DFT results

compound; case; theory; remark; result
4H-SiC(11-20) surface covered with nitrided SiO2; "Si atom (bonded to 1 H at 1.74 Å and 4 C at 1.89 to 1.97 Å; bonded to the added H; 3.7 Å into the 4H-SiC from the interface) at interstitial H (charge -1; 3.7 Å into the 4H-SiC from the interface) in a stack"; r2SCAN ΔSCF on HSE06 geometries; "atoms' shifts narrowly missed their lab check; one small model of the interface; the frozen core made Si's shifts 12% too large in test molecules"; core-level Si 2p binding-energy shift (relative to the mean line inside the 4H-SiC without the defect) -0.49 eV
4H-silicon carbide; Ir_{i} defect, 4H polytype, charge -1, atom: Si with 3 C at 1.84 to 2.03 Å and 1 Ir at 2.15 Å, 2.2 Å from the defect; PBEsol ΔSCF on r2SCAN geometries; "such values missed their lab check; the frozen core may make Si's shifts 10 to 20% too large"; "core-level Si 2p binding-energy shift (relative to the same site in the perfect crystal) -0.87 eV; core-level Si 2p binding-energy shift (relative to the mean over Si's sites in the perfect crystal) -0.89 eV"
La-doped HfO2/SiO2 on Si(001); "Si atom (bonded to 3 O at 1.56 to 1.66 Å and 1 F at 1.66 Å; bonded to the added F; 0.6 Å into the amorphous HfO2 from the SiO2/HfO2 interface nearest the channel's upper face) at an O vacancy with added F (charge +1; at the SiO2/HfO2 interface nearest the channel's upper face) in a stack"; HSE06 ΔSCF; "atoms' shifts narrowly missed their lab check; one small model of the interface; the frozen core made Si's shifts 12% too large in test molecules"; core-level Si 2p binding-energy shift (relative to the same atom without the defect) 1.50 eV
SiO2 on Si(001) under 1.5% biaxial tension; "Si atom (bonded to 3 Si at 2.35 to 2.52 Å; 2.1 Å from the defect's centre; 8.6 Å into the Si from the interface) at a Si vacancy (charge 0; 7.6 Å into the Si from the interface) in a stack"; HSE06 ΔSCF; "atoms' shifts narrowly missed their lab check; one small model of the interface; the frozen core made Si's shifts 12% too large in test molecules"; core-level Si 2p binding-energy shift (relative to the same atom without the defect) 0.24 eV
Si0.75Ge0.25(001)/SiO2 heterostructure with the Si0.75Ge0.25 epitaxially strained to Si; "Si atom (bonded to 1 H at 1.47 Å, 2 O at 1.62 to 1.76 Å and 1 Si at 2.31 Å; bonded to the added H; 0.2 Å into the Si0.75Ge0.25 from the interface) at interstitial H (charge +1; 0.4 Å into the amorphous SiO2 from the interface) in a stack"; HSE06 ΔSCF; "atoms' shifts narrowly missed their lab check; one small model of the interface; the alloy is an ordered stand-in; includes a wider rearrangement of the stack; the frozen core made Si's shifts 12% too large in test molecules"; core-level Si 2p binding-energy shift (relative to the mean line inside the Si0.75Ge0.25 without the defect) 2.81 eV
m-HfO2(001) on a-SiO2; "Si atom (bonded to 3 O at 1.60 to 1.66 Å and 1 Si at 2.38 Å; 1.4 Å from the defect's centre; 1.4 Å into the amorphous SiO2 from the interface) at an O vacancy (charge 0; 1.9 Å into the amorphous SiO2 from the interface) in a stack"; PBEsol ΔSCF on HSE06 geometries; "atoms' shifts narrowly missed their lab check; one small model of the interface; the frozen core made Si's shifts 12% too large in test molecules"; "core-level Si 2p binding-energy shift (relative to the same atom without the defect) -0.50 eV; initial-state part of the Si 2p shift (relative to the same atom without the defect) -0.03 eV; final-state (screening) part of the Si 2p shift (relative to the same atom without the defect) -0.47 eV"